Simulation summary

gallium phosphide, Ca_Ga defect
functional: DD-RSH-CAM
nearest-neighbour distance dNN of Ca (neighbour: P), charge +1: 2.71 Å
displacement of Ca from the lattice site in charge state +1: 1.00 Å
nearest-neighbour distance dNN of Ca (neighbour: P), charge 0: 2.61 Å
displacement of Ca from the lattice site in charge state 0: 0.69 Å
nearest-neighbour distance dNN of Ca (neighbour: P), charge -1: 2.58 Å
displacement of Ca from the lattice site in charge state -1: 0.21 Å